First-principles data

formula  system  method  remark  energy required to remove the N atom to a free neutral atom at fixed defect charge +2 [eV]
missing O atom with N added, near the boundary of amorphous SiO<sub>2</sub> on amorphous InGaZnO<sub>4</sub>  6.3 Å into the a-InGaZnO<sub>4</sub> from interface 2  r2SCAN  one site in one model; an unsure charge correction; a lower structure may be missing; includes a wider rearrangement of the stack; not checked against measurements  2.29